Task: estimate the r2SCAN result for Fe<sub>2</sub>WSi [P4/mmm].
Answer: mean Bader basin volume (Fe) 11.0 Å³, mean Bader basin volume (W) 15.0 Å³ and mean Bader basin volume (Si) 12.4 Å³

Q: What does r2SCAN+U give for MnO(SO<sub>4</sub>) [C2/c]?
A: The mean Bader basin volume (Mn) is 6.7 Å³, the mean Bader basin volume (S) is 3.3 Å³ and the mean Bader basin volume (O) is 13.5 Å³.

Task: estimate the r2SCAN+U result for NiTa<sub>2</sub>O<sub>6</sub> [P321].
Answer: mean Bader basin volume (Ni) 8.5 Å³, mean Bader basin volume (Ta) 9.1 Å³ and mean Bader basin volume (O) 12.0 Å³

Q: What does r2SCAN give for MgPtZn [P-62m]?
A: The mean Bader basin volume (Mg) is 6.0 Å³, the mean Bader basin volume (Pt) is 29.6 Å³ and the mean Bader basin volume (Zn) is 14.1 Å³.

Task: estimate the r2SCAN+U result for KSr<sub>2</sub>PuO<sub>5</sub> [Immm].
Answer: mean Bader basin volume (K) 21.7 Å³, mean Bader basin volume (Sr) 18.0 Å³, mean Bader basin volume (Pu) 14.4 Å³ and mean Bader basin volume (O) 17.3 Å³

Q: What does r2SCAN give for YMgCuZn [F-43m]?
A: The mean Bader basin volume (Y) is 16.1 Å³, the mean Bader basin volume (Mg) is 6.7 Å³, the mean Bader basin volume (Cu) is 25.7 Å³ and the mean Bader basin volume (Zn) is 26.6 Å³.

Task: estimate the r2SCAN+rVV10 result for LiUBr<sub>2</sub>Cl<sub>4</sub> [C2].
Answer: mean Bader basin volume (Li) 3.8 Å³, mean Bader basin volume (U) 17.6 Å³, mean Bader basin volume (Br) 36.1 Å³ and mean Bader basin volume (Cl) 31.8 Å³

Task: estimate the r2SCAN+U+rVV10 result for Ca<sub>3</sub>Fe<sub>2</sub>O<sub>5</sub>Cl<sub>2</sub> [I4/mmm].
Answer: mean Bader basin volume (Ca) 12.4 Å³, mean Bader basin volume (Fe) 7.5 Å³, mean Bader basin volume (O) 13.1 Å³ and mean Bader basin volume (Cl) 26.5 Å³